Simulation summary

According to HSE06 (partly with r2SCAN force constants) + T-matrix, a manganese-on-germanium substitution in zinc-blende Ge0.5Si0.5 (F-43m, No. 216) (ordered model, neutral, 3 unpaired electrons) (remark: not checked against measurements; leaves out scattering by the defect's spin or reorientation; rough, as its electronic state depends on the k-points; the real, disordered material conducts heat much less well) has a resonant frequency of phonon–defect scattering of 1.7 THz.
According to HSE06 (partly with r2SCAN force constants) + T-matrix, a tantalum-on-boron substitution in boron nitride (BN) (F-43m, No. 216) (neutral, 2 unpaired electrons) (remark: not checked against measurements; leaves out scattering by the defect's spin or reorientation; the force constants are rough) has a resonant frequency of phonon–defect scattering of 2.5 THz.
According to PBEsol (partly with r2SCAN force constants) + T-matrix, an aluminum-on-zinc substitution in zinc oxide (ZnO) (charge +1) (remark: not checked against measurements; the defect's scattering is probably a little low; a weak resonance can come from the cell's size) has a resonant frequency of phonon–defect scattering of 5.1 THz.
At the PBEsol (partly with r2SCAN force constants) + T-matrix level, cadmium on a lattice site in carbon (C) (Fd-3m, No. 227) (charge -2) (remark: not checked against measurements; from a small supercell, whose images affect the defect strongly) shows a resonant frequency of phonon–defect scattering of 5.8 THz.
At the HSE06 (partly with r2SCAN force constants) + T-matrix level, a scandium-on-silicon substitution in 3C-silicon carbide (F-43m, No. 216) (charge -1) (remark: not checked against measurements; the defect's scattering is probably a little low; a weak resonance can come from the cell's size; from a small supercell, whose images affect the defect strongly) shows a resonant frequency of phonon–defect scattering of 5.9 THz.
According to PBEsol (partly with r2SCAN force constants) + T-matrix, the molybdenum interstitial in gallium arsenide (GaAs) (neutral) (remark: not checked against measurements; from a small supercell, whose images affect the defect strongly; the force constants are rough) has a resonant frequency of phonon–defect scattering of 3.3 THz.
At the r2SCAN + T-matrix level, the tantalum interstitial in aluminum nitride (AlN) (charge +5) (remark: not checked against measurements; the defect's scattering is probably a little low; a weak resonance can come from the cell's size) shows a resonant frequency of phonon–defect scattering of 2.7 THz.
At the HSE06 (partly with r2SCAN force constants) + T-matrix level, a nitrogen-on-arsenic substitution in indium arsenide (InAs) (neutral) (remark: not checked against measurements) shows a resonant frequency of phonon–defect scattering of 2.6 THz.
According to r2SCAN + T-matrix, the oxygen interstitial in gallium nitride (GaN) (charge +1, 1 unpaired electron) (remark: not checked against measurements; the defect's scattering is probably a little low; a weak resonance can come from the cell's size; leaves out scattering by the defect's spin or reorientation) has a resonant frequency of phonon–defect scattering of 3.6 THz.
According to HSE06 (partly with r2SCAN force constants) + T-matrix, a fluorine-on-arsenic substitution in cubic boron arsenide (F-43m, No. 216) (neutral, F relaxed off the site) (remark: not checked against measurements; from a small supercell, whose images affect the defect strongly) has a resonant frequency of phonon–defect scattering of 3.2 THz.
According to r2SCAN + T-matrix, Y on Ga's site in beta-Ga2O3 (C2/m) (octahedral Ga site, neutral) (remark: not checked against measurements) has a resonant frequency of phonon–defect scattering of 2.3 THz.
At the r2SCAN + T-matrix level, a hafnium-on-tin substitution in rutile tin dioxide (neutral) (remark: not checked against measurements) shows a resonant frequency of phonon–defect scattering of 2.4 THz.
According to PBEsol (partly with r2SCAN force constants) + T-matrix, the silver interstitial in silicon (Si) (charge +1) (remark: not checked against measurements) has a resonant frequency of phonon–defect scattering of 1.9 THz.
At the PBEsol (partly with r2SCAN force constants) + T-matrix level, O on Ge's site in diamond-cubic Ge (Fd-3m) (charge -2, O relaxed off the site, like an interstitial beside a vacancy) (remark: not checked against measurements; rough, as its electronic state depends on the k-points; the host's gap nearly or wholly closes in this functional; rough, as it relaxed to another structure than r2SCAN's; that move may be an artifact of one k-point; rough, as its distortion may be an artifact of one k-point) shows a resonant frequency of phonon–defect scattering of 1.1 THz.
According to r2SCAN + T-matrix, interstitial Zn in zinc-blende AlAs (F-43m) (charge +2) (remark: not checked against measurements; the defect's scattering is probably a little low; a weak resonance can come from the cell's size) has a resonant frequency of phonon–defect scattering of 2.2 THz.
At the HSE06 (partly with r2SCAN force constants) + T-matrix level, a cerium-on-magnesium substitution in magnesium oxide (MgO) (charge +2) (remark: not checked against measurements; the defect's scattering is probably a little low; a weak resonance can come from the cell's size) shows a resonant frequency of phonon–defect scattering of 4.0 THz.
According to HSE06 (partly with r2SCAN force constants) + T-matrix, an arsenic-on-zinc substitution in indium gallium zinc oxide (ZnInGaO4) (R3m, No. 160) (ordered model, charge +1) (remark: not checked against measurements; the defect's scattering is probably a little low; a weak resonance can come from the cell's size; the real, disordered material conducts heat much less well) has a resonant frequency of phonon–defect scattering of 1.9 THz.
According to PBEsol (partly with r2SCAN force constants) + T-matrix, a cobalt-on-indium substitution in indium phosphide (InP) (charge -1, 3 unpaired electrons) (remark: not checked against measurements; the defect's scattering is probably a little low; a weak resonance can come from the cell's size; leaves out scattering by the defect's spin or reorientation) has a resonant frequency of phonon–defect scattering of 2.8 THz.
At the HSE06 (partly with r2SCAN force constants) + T-matrix level, a selenium-on-oxygen substitution in alpha-alumina (R-3c, No. 167) (neutral) (remark: not checked against measurements) shows a resonant frequency of phonon–defect scattering of 4.0 THz.
At the HSE06 (partly with r2SCAN force constants) + T-matrix level, a tin-on-silicon substitution in beta-silicon nitride (neutral) (remark: not checked against measurements; this method makes the pure crystal's conductivity far too high) shows a resonant frequency of phonon–defect scattering of 4.1 THz.
At the PBEsol (partly with r2SCAN force constants) + T-matrix level, a tungsten-on-aluminum substitution in zinc-blende aluminum phosphide (charge +1, 2 unpaired electrons) (remark: not checked against measurements; the defect's scattering is probably a little low; a weak resonance can come from the cell's size; leaves out scattering by the defect's spin or reorientation) shows a resonant frequency of phonon–defect scattering of 2.0 THz.
At the HSE06 (partly with r2SCAN force constants) + T-matrix level, a hafnium-on-gallium substitution in gallium phosphide (GaP) (charge +1) (remark: not checked against measurements; the defect's scattering is probably a little low; a weak resonance can come from the cell's size; from a small supercell, whose images affect the defect strongly) shows a resonant frequency of phonon–defect scattering of 2.0 THz.